- HfSiO4/Si(001) stack, O atom (bonded to 2 Si at 1.64 to 1.65 Å with an angle of 141°; 4.1 Å from the defect's centre; 0.1 Å into the Si from the interface) at a Si dangling bond (backed by three Si) (charge 0; spin moment 1 μB; 0.7 Å into the Si from the interface) in a stack: PBEsol ΔSCF on HSE06 geometries (remark: atoms' shifts narrowly missed their lab check; one small model of the interface; includes this model's interface dipole) initial-state part of the O 1s shift (relative to the mean line inside the amorphous HfSiO4 without the defect) 0.19 eV, final-state (screening) part of the O 1s shift (relative to the mean line inside the amorphous HfSiO4 without the defect) -0.58 eV
- electron-induced dipolar dissociation of gaseous MoSCl4 into S⁻ and MoCl4⁺: B2GP-PLYP-D3(BJ)//ωB97X-D3(BJ) (remark: not checked against measurements) thermochemical threshold energy at 0 K 10.00 eV